According to WC, Na$_{2}$CAs$_{2}$ (#139) has a mean electron effective mass of 0.39 m_e.

At the mBJ level, Hf$_{2}$ZrSiO$_{8}$ (#35) shows a mean electron effective mass of 1.23 m_e.

At the r2SCAN+D3(BJ) level, SnS$_{2}$ (#166) (under an applied pressure of 4 GPa) shows a mean electron effective mass of 0.38 m_e.

At the mBEEF level, Ga$_{4}$B$_{2}$N$_{4}$AsP (#8) shows a mean electron effective mass of 0.22 m_e.

When BaTiO3 (P4mm) is measured, the electron mass is 6.5 m_e (n-type). At the HSE06 level, orthorhombic perovskite BaTiO$_{3}$ (applied [001]–[010] shear of +3.6%) shows a mean electron effective mass of 0.77 m_e.

At the r2SCAN level, AgAuGa$_{2}$S$_{4}$ (#17) shows a mean electron effective mass of 0.13 m_e.

At the PBEsol level, K2CdSiTe4 (Fmm2) (+2.25% biaxial strain in the (010) plane, other dimensions held) (remark: doubtful) shows a mean electron effective mass of 0.50 m_e.

As measured, unstrained Kr (solid, Fm-3m) has an electron mass of 0.5 m_e (from Wannier series of methyl iodide impurity, impurity absorption spectra). According to PBEsol+D3(BJ)+SOC, Kr (#225) (biaxial ε$_{∥}$ = +3%, (111) plane) has a mean electron effective mass of 0.54 m_e.

In the lab, SiO2 (amorphous) shows an electron mass of 0.5 m_e (film, tunnelling effective mass, thermally grown thin oxide, Fowler-Nordheim tunnelling). According to r2SCAN, SiO$_{2}$ (#122) (under an applied pressure of 6 GPa) has a mean electron effective mass of 0.49 m_e.

At the vdW-DF-cx level, C$_{14}$H$_{8}$S$_{6}$ (#14) (under an applied pressure of 2 GPa) shows a mean electron effective mass of 1.88 m_e.

At the rVV10 level, C$_{6}$H$_{6}$In$_{2}$F$_{2}$O$_{4}$ (#2) (under an applied pressure of 0.5 GPa) shows a mean electron effective mass of 0.96 m_e.

At the HISS level, Ga$_{6}$AlPSb$_{6}$ (#44) (remark: doubtful) shows a mean electron effective mass of 0.20 m_e.

According to HSE06, MnCN2 (P63/mmc) (remark: not the ground state) has a mean electron effective mass of 0.75 m_e.

According to rVV10, CO$_{2}$ (#64) (under an applied pressure of 1 GPa) has a mean electron effective mass of 0.72 m_e.

According to r2SCAN, BaHfNb$_{2}$O$_{8}$ (#164) has a mean electron effective mass of 0.99 m_e.

According to PBEsol, SrCaSn$_{2}$O$_{6}$ (#123) has a mean electron effective mass of 0.21 m_e.

At the HSE06 level, FrCrS2 (R-3m) shows a mean electron effective mass of 0.44 m_e.

According to LDA, NaBiTi$_{2}$O$_{6}$ (#146) (biaxial ε$_{∥}$ = -1.2%, (0001) plane) has a mean electron effective mass of 1.31 m_e.

At the r2SCAN level, Sc$_{3}$SbIn$_{2}$F$_{14}$ (#44) (under an applied pressure of 15 GPa) shows a mean electron effective mass of 2.77 m_e.

According to r2SCAN, Pb$_{3}$Hg$_{2}$SSe$_{4}$ (#160) has a mean electron effective mass of 0.17 m_e.

According to PBEsol, SrPtF$_{6}$ (#225) (biaxial ε$_{∥}$ = +1.5%, (001) plane) (remark: doubtful) has a mean electron effective mass of 1.65 m_e.

According to HSE06+D3(BJ), C$_{6}$H$_{6}$N$_{2}$O$_{2}$S (#2) has a mean electron effective mass of 2.40 m_e.

According to r2SCAN, Cd$_{2}$Mg$_{4}$S$_{5}$Se (#156) has a mean electron effective mass of 0.27 m_e.

At the rVV10 level, C$_{16}$H$_{4}$Cl$_{4}$N$_{4}$ (#2) (under an applied pressure of 2 GPa) shows a mean electron effective mass of 1.64 m_e.